Computed values

When Cs2UO4 (space group I4/mmm, tetragonal) is calculated with r2SCAN+D3(BJ), the volume is 20.4 Å³/atom.
When CoCu3Ni3 (space group Imm2) is calculated with DFT (PBEsol), the calculated band gap is 0.00 eV.
When In3Al3P2As4 (space group P3m1, trigonal) ((0001) plane strained biaxially by +0.75%) is calculated with DFT (r2SCAN), the mean electron effective mass is 0.09 m_e.
We ran Stillinger-Weber (force field) on CdHg3S4 (space group R3m, rhombohedral) (uniaxially strained by +2.4% along [1-100]) and found that its energy relative to the unstrained cell is 3.429 meV/atom and its uniaxial stress, positive in tension is 1.857 GPa.
When SnGe2STe2 (space group P-3m1, trigonal) (under 2 GPa) is calculated with DFT (PBEsol) (remark: doubtful), the density of states within about 0.2 eV of the Fermi level is 0.050 states/eV per atom.
When Ag3SF2 (space group Immm) is calculated with DFT (r2SCAN), the formation energy is -0.86 eV/atom.
When Pd2Pt2Si (space group Cmmm, orthorhombic) (using the Ni2Pd2Si cell parameters) is calculated with DFT (r2SCAN), the density of states within about 0.2 eV of the Fermi level is 0.415 states/eV per atom.
When B2Al5As4Bi3 (space group R3m, rhombohedral) is calculated with DFT (PBEsol), the density of states within about 0.4 eV of the Fermi level is 0.154 states/eV per atom.
We ran r2SCAN+rVV10 on SnGeSeTe (space group R3m, rhombohedral) and found that its formation energy is -0.21 eV/atom.
We ran DFT (PBEsol) on Ba3SnO4 (space group Amm2, orthorhombic) and found that its extinction coefficient at 193 nm is 0.937.
We ran MACE-MPA-0 (machine-learned potential) on KNaThCl6 (space group Cm, monoclinic) and found that its volume is 38.8 Å³/atom.
We ran PET-OMAD-S (machine-learned potential) on Hf2Zr7C6 (space group P1, triclinic) and found that its formation energy is -0.80 eV/atom.